DFT results

orthorhombic CaGe2O5, Au(Ca) defect, 1 of 4 replaced | DFT (PBEsol) | energy of substitution: 8.9 eV
Pt3Ag2 in I4/mmm, (101) surface, 8.3 Å film | r2SCAN+SOC | WF: 4.8 eV
antifluorite lithium oxide, Be(Li) defect, 1 of 32 replaced | DFT-LDA (remark: doubtful: the moment doesn't fit the electron count, so bands are partly filled on this k-mesh) | total spin magnetic moment of the cell: 0.703 Bohr magnetons | maximum local spin moment: 0.007 Bohr magnetons
Fe3 Mn1 in P6_3/mmc, #194 | DFT (PBEsol) (remark: doubtful) | ΔEf: -0.1 eV atom⁻¹